Calculated properties

Calculations on the reaction Ir(hfac)(CO)2* + O* → Ir(CF3C(O)CC(CF3)O)(CO)2* + OH* on Ir(111) precovered with 5.0 O per nm² (1.61 nm² cell, hfac: hexafluoroacetylacetonate) with RPBE//rev-vdW-DF2 (remark: the clean surface's cell may differ in width) yield an energy of the transition state less that on the clean surface, both relative to the gas of 1.44 eV.

With rev-vdW-DF2, we obtain for CH3CH(CH3)OH* dissociation to CH3CH(CH3)O* and H* on the Rh(111) surface with 1.9 preadsorbed EtCp ligands per nm² (1.57 nm² of surface per periodic cell) (remark: this method missed its lab check on clean surfaces' barriers; it binds differently on the clean surface; the clean surface's cell may differ in width) an energy of the transition state less that on the clean surface, both relative to the gas of -0.02 eV.

With r²SCAN+rVV10//rev-vdW-DF2, we obtain for the step CH3OH* → CH2OH* + H* on p-cymene-precovered Ru(10-15) (0.6 p-cymene/nm²) (1.69 nm² cell, cymene: p-cymene) (remark: the same calculation in rev-vdW-DF2 missed its lab check on clean surfaces' barriers; the search may have missed a lower arrangement of the layer; the clean surface's cell may differ in width) an energy of the transition state less that on the clean surface, both relative to the gas of 0.05 eV.

Calculations on the surface reaction SiHCl3* → SiCl3* + H* on silicon-terminated Mo3Si(110) precovered with 3.7 PF3/nm² (1.35 nm² of surface per periodic cell) with RPBE//rev-vdW-DF2 (remark: it binds differently on the clean surface; the clean surface's value is doubtful) yield an energy of the transition state less that on the clean surface, both relative to the gas of 1.09 eV.

With rev-vdW-DF2, we obtain for the step Mo((CH3)3CN)2(N(CH3)2)2* ⟶ Mo((CH3)3CN)(N(CH3)2)2* + (CH3)3CN* over Mo(110) bearing 9.1 × 10¹⁴ CO cm⁻² (1.75 nm² of surface per periodic cell) (remark: this method missed its lab check on clean surfaces' barriers; the barrier may be far too high, as the path may not begin at the reactant's lowest pose; the layer rearranges into a higher form than its reference, and a lower one may exist; only an estimate, as no saddle converged; it binds differently on the clean surface) an energy of the transition state less that on the clean surface, both relative to the gas of 6.15 eV.

Calculations on Pt(CO)* → Pt* + CO* on the Si-terminated PtSi(011) surface (b < a < c setting) with 15.8 Si nm⁻² preadsorbed (1.58 nm² of surface per periodic cell) with r²SCAN+rVV10//rev-vdW-DF2 (remark: the same calculation in rev-vdW-DF2 missed its lab check on clean surfaces' barriers; the search may have missed a lower arrangement of the layer) yield an energy of the transition state less that on the clean surface, both relative to the gas of -0.98 eV.

With rev-vdW-DF2, we obtain for the reaction SiH2Cl2* → SiH2Cl* + Cl* on Si-terminated IrSi(011) (axes b < a < c) precovered with 7.6 Si per nm² (1.57 nm² cell) (remark: this method missed its lab check on clean surfaces' barriers; the clean surface's value is doubtful; it binds differently on the clean surface) an energy of the transition state less that on the clean surface, both relative to the gas of 0.44 eV.

Calculations on the reaction Ni(tmeda)Cl2* → Ni(tmeda)Cl* + Cl* on Al/Ni-terminated NiAl(110) precovered with 5.5 C2H5 per nm² (1.64 nm² cell, tmeda: tetramethylethylenediamine) with RPBE//rev-vdW-DF2 (remark: the layer has a lower arrangement that the search missed; the saddle has no imaginary mode on a rigid slab; the layer rearranges into a higher form than its reference, and a lower one may exist; the search may have missed a lower arrangement of the layer; may be bound too weakly, as this method favours another spin; it binds differently on the clean surface) yield an energy of the transition state less that on the clean surface, both relative to the gas of 1.35 eV.